First-principles data

Calculations on barium aluminum tantalate (Fm-3m) with PBEsol yield a static dielectric constant of 22.9.
With PBEsol, we obtain for Ba4SrO5 (I4/m) (remark: doubtful: two programs disagree under PBEsol) a static dielectric constant of 90.1.
With r2SCAN+D3(BJ)-ATM, we obtain for Cs2YLuS4 (P-3m1) (fixed Cs2LaLuS4 cell) a static dielectric constant of 12.5.
Calculations on SrSiAs2 (I-42d) with PBEsol (remark: doubtful) yield a static dielectric constant of 19.2.
Calculations on Lu4SiGe3O14 (R-3m) with r²SCAN yield a static dielectric constant of 18.8.
Calculations on NaAg2InCl6 (R3) (-4.5% (0001) biaxial strain, out-of-plane dimension fixed) with PBEsol yield a static dielectric constant of 7.7.
Calculations on copper thiophosphate (Pmn2_1) (-0.5% (010) biaxial strain) with PBEsol (remark: doubtful) yield a static dielectric constant of 11.4.
Calculations on Ga3AlPAs3 (Pmm2) with r²SCAN yield a static dielectric constant of 12.2.